Task: estimate the r2SCAN result for B2 PdCu [Pm$\bar{3}$m, No. 221].
Answer: ⟨v$_F$⟩ 4.346 10⁵ m/s, free-carrier plasma energy averaged over all directions 5.939 eV and product of resistivity and electron mean free path, averaged over directions 9.928 10⁻¹⁶ Ω m²

Task: estimate the r2SCAN result for hexagonal AgSn$_3$ [P$\bar{6}$m2, No. 187] (remark: doubtful).
Answer: ⟨v$_F$⟩ 10.56 10⁵ m/s

Task: estimate the PBE result for cubic RhAl$_3$ [Pm$\bar{3}$m, No. 221] (remark: doubtful).
Answer: ⟨v$_F$⟩ 5.806 10⁵ m/s

Task: estimate the PBE result for L12 Ni3Ge [Pm-3m] (+2.4% uniaxial strain along [111], other dimensions held).
Answer: ⟨v$_F$⟩ 1.564 10⁵ m/s, strain energy per atom 6.081 meV per atom and uniaxial stress (tension positive) 7.114 GPa

Task: estimate the revPBE result for Ir3Si [Pm-3m] (on the lattice of Ni3Si) (remark: doubtful).
Answer: ⟨v$_F$⟩ 4.078 10⁵ m/s

Task: estimate the PBE result for AuCu3-type YIn3 [Pm-3m] (-1.5% biaxial strain in the (001) plane) (remark: doubtful).
Answer: ⟨v$_F$⟩ 7.183 10⁵ m/s

Task: estimate the PBE result for monoclinic TiCu$_2$Al [P2/m, No. 10] (same cell size and shape as NiCu$_2$Al) (remark: doubtful).
Answer: ⟨v$_F$⟩ 2.706 10⁵ m/s

Task: estimate the PBEsol result for B2 CaCd [Pm$\bar{3}$m, No. 221] (remark: doubtful).
Answer: ⟨v$_F$⟩ 6.528 10⁵ m/s

Q: What does r2SCAN give for VNbC [P3m1] (on the lattice of TaNbC) (remark: doubtful)?
A: The ⟨v$_F$⟩ is 2.289 10⁵ m/s, the Drude ħω_p (ab-plane component) is 2.264 eV, the unscreened plasma frequency along c is 2.447 eV and the out-of-plane (c-axis) ρλ product is 26.56 10⁻¹⁶ Ω m².

Task: estimate the PBEsol result for anti-CdI2-type Ta$_2$C (remark: doubtful).
Answer: ⟨v$_F$⟩ 4.046 10⁵ m/s

Q: What does PBEsol+SOC give for cubic Pd$_3$Pb [Pm$\bar{3}$m, No. 221]?
A: The ⟨v$_F$⟩ is 1.975 10⁵ m/s.

Q: What does PBEsol give for AuPd2In [P-3m1] (on the lattice of AuAg2In) (remark: doubtful)?
A: The ⟨v$_F$⟩ is 5.601 10⁵ m/s.

Task: estimate the r2SCAN result for hcp Re [P6$_3$/mmc, No. 194] (+2.4% (0001) biaxial strain, out-of-plane dimension fixed) (remark: doubtful).
Answer: ⟨v$_F$⟩ 4.595 10⁵ m/s

Q: What does PBEsol give for trigonal Au$_2$SnIn [P3m1, No. 156]?
A: The ⟨v$_F$⟩ is 10.02 10⁵ m/s, the free-carrier plasma energy averaged over all directions is 7.513 eV, the Drude ħω_p (ab-plane component) is 7.282 eV, the unscreened plasma frequency along c is 7.953 eV, the product of resistivity and electron mean free path, averaged over directions is 10.17 10⁻¹⁶ Ω m² and the product of resistivity and electron mean free path in the ab plane is 10.88 10⁻¹⁶ Ω m².

Q: What does r²SCAN+rVV10 give for epsilon-TiH2 [I4/mmm] (remark: doubtful)?
A: The ⟨v$_F$⟩ is 2.757 10⁵ m/s.

Task: estimate the LAK result for D022 VAl$_3$ (under biaxial strain of +1% in the (001) plane).
Answer: ⟨v$_F$⟩ 2.271 10⁵ m/s

Task: estimate the LDA result for rhombohedral NiCu [R$\bar{3}$m, No. 166] (same cell size and shape as PtCu).
Answer: ⟨v$_F$⟩ 2.908 10⁵ m/s and maximum local spin moment 0.309 μ_B

Q: What does PBEsol give for fcc Ag (external pressure of 1.5 GPa)?
A: The ⟨v$_F$⟩ is 14.17 10⁵ m/s, the free-carrier plasma energy averaged over all directions is 9.260 eV and the product of resistivity and electron mean free path, averaged over directions is 8.273 10⁻¹⁶ Ω m².
Experimentally, Ag (Fm-3m) at ambient pressure has a plasma energy of 8.81 eV.

Task: estimate the LDA result for α-NiS [P63/mmc] (-2.4% uniaxial strain along [1-100]) (remark: doubtful).
Answer: ⟨v$_F$⟩ 3.518 10⁵ m/s

Q: What does PBE give for tetragonal Ti$_2$RuCu [P4mm, No. 99]?
A: The ⟨v$_F$⟩ is 2.757 10⁵ m/s.

Q: What does r2SCAN give for NiAs-type SnCu (remark: doubtful)?
A: The ⟨v$_F$⟩ is 9.201 10⁵ m/s.

Q: What does LDA give for cubic TiAu$_2$Al [Fm$\bar{3}$m, No. 225] (same cell size and shape as ScAu$_2$Al) (remark: doubtful)?
A: The ⟨v$_F$⟩ is 4.058 10⁵ m/s.

Task: estimate the PBE result for orthorhombic BaGe [Cmcm, No. 63] (remark: doubtful).
Answer: ⟨v$_F$⟩ 3.455 10⁵ m/s

Task: estimate the PBEsol result for LaIn3 [Pm-3m] (+3% uniaxial strain along [110]) (remark: doubtful).
Answer: ⟨v$_F$⟩ 5.741 10⁵ m/s